Within RPBE-D3//r2SCAN+rVV10, octafluorocyclobutane adsorbed on hydroxylated anatase TiO2(001), with 4.7 terminal OH per nm² (molecularly adsorbed at 0.78 per nm²) (remark: not checked against measurements; the real surface's reconstruction is left out) is found to have an E_ads (negative for stable adsorption) of -0.28 eV.
Within RPBE//rev-vdW-DF2, CH3CH2CH2CH3 adsorbed on the W (110) facet (remark: the same calculation in rev-vdW-DF2 missed its lab check) is found to have an adsorption energy (negative values indicate binding) of 0.35 eV and a formation energy relative to CH4(g) and H2(g) of 2.74 eV.
N2H4 on clean Si(100)-p(2×2) with buckled dimers (molecularly adsorbed at 0.85 per nm²) was studied in rev-vdW-DF2//r2SCAN+rVV10 (remark: the same calculation in r2SCAN+rVV10 missed its lab check; at best metastable, as a reacted form is lower in r2SCAN+rVV10), where its E_ads (negative for stable adsorption) equals -1.70 eV.
Within optB88-vdW//rev-vdW-DF2, BH2OC(CH3)(CHC(CH3)(O)) adsorbed on the Mo (111) facet (remark: the same calculation in rev-vdW-DF2 missed its lab check) is found to have an adsorption energy (negative values indicate binding) of -2.85 eV and an energy of formation from BH3(g), H2O(g), CH4(g) and H2(g) of 0.62 eV.
CO on the fluorinated β-Ga2O3(010) surface carrying 2.9 terminal and 8.7 bridging F atoms per nm² (molecularly adsorbed at 0.73 per nm²) was studied in RPBE-D3//r2SCAN+rVV10 (remark: not checked against measurements; the surface is metastable, as it has a lower form), where its E_ads (negative for stable adsorption) equals -0.56 eV.
hexafluorobutadiene adsorbed on bare monoclinic ZrO2(-111) (molecularly adsorbed at 0.75 per nm²) was studied in rev-vdW-DF2//r2SCAN+rVV10 (remark: not checked against measurements; at best metastable, as a reacted form is lower in r2SCAN+rVV10), where its E_ads (negative for stable adsorption) equals -1.46 eV.
Within RPBE-D3//r2SCAN+rVV10, HBr on the siloxane-terminated α-quartz SiO2(0001) surface (molecularly adsorbed at 0.70 per nm²) (remark: not checked against measurements) is found to have an E_ads (negative for stable adsorption) of -0.24 eV.
Within RPA@PBEsol//r2SCAN+rVV10, AlMe2Cl adsorbed on fluorinated bixbyite Y2O3(111), with 3.1 bridging F per nm² (molecularly adsorbed at 0.52 per nm²) (remark: not checked against measurements; counts from the monomer, though the vapour can be largely dimers) is found to have an E_ads (negative for stable adsorption) of -2.77 eV.
hexafluoroacetylacetone (enol) adsorbed on bare rutile SnO2(110) (molecularly adsorbed at 0.78 per nm²) was studied in r2SCAN+rVV10 (remark: not checked against measurements; depends on the slab's thickness; at best metastable, as a reacted form is lower in r2SCAN+rVV10), where its E_ads (negative for stable adsorption) equals -2.49 eV.
Within ωB97M-V//r2SCAN+rVV10, SiMe3(NHSiMe3) adsorbed on fluorinated α-Al2O3(0001), with 15.3 bridging F per nm² (molecularly adsorbed at 0.73 per nm²) (remark: not checked against measurements) is found to have an E_ads (negative for stable adsorption) of -0.51 eV.
H2O* on Ru(10-15) at an acac precoverage of 1.8 nm⁻² (1.69 nm² cell, acac: acetylacetonate) was studied in optB88-vdW//rev-vdW-DF2 (remark: the same calculation in rev-vdW-DF2 missed its lab check on clean surfaces), where its adsorption energy (negative values indicate binding) equals -1.21 eV.
the CH(CH2CH3)CH2CH2CH2CH2 ring adsorbed on Rh(211) was studied in rev-vdW-DF2 (remark: this method missed its lab check), where its adsorption energy (negative values indicate binding) equals -0.97 eV and its formation energy relative to CH4(g) and H2(g) equals 3.67 eV.
Within RPBE//rev-vdW-DF2, SiBr2I2 on Si-terminated tetragonal WSi2(112) (remark: the same calculation in rev-vdW-DF2 missed its lab check; an adsorbate has partly split; a pose with a barely broken bond is lower; some starts fell apart, so it may be short-lived) is found to have an adsorption energy (negative values indicate binding) of 0.06 eV and an energy of formation from HBr(g), SiH4(g), HI(g) and H2(g) of -2.41 eV.
Al(CH3)F2/RuAl(100) (Al-terminated) was studied in r2SCAN+rVV10//rev-vdW-DF2 (remark: the same calculation in rev-vdW-DF2 missed its lab check), where its adsorption energy (negative values indicate binding) equals -2.73 eV and its reaction energy to form it from solid aluminum and gaseous CH4, HF and H2 equals -4.75 eV.
Within vdW-DF2, 2,3-dimethyl-1,3-butadiene adsorbed on bare Cu(111) (coverage 1.14 per nm², intact) (remark: the same calculation in r2SCAN+rVV10 missed its lab check) is found to have an E_ads (negative for stable adsorption) of -0.39 eV.
Within r2SCAN+rVV10//rev-vdW-DF2, CH3Cl adsorbed on the Co (0001) facet (remark: the same calculation in rev-vdW-DF2 missed its lab check) is found to have an adsorption energy (negative values indicate binding) of -0.56 eV and a formation energy relative to CH4(g), HCl(g) and H2(g) of 0.38 eV.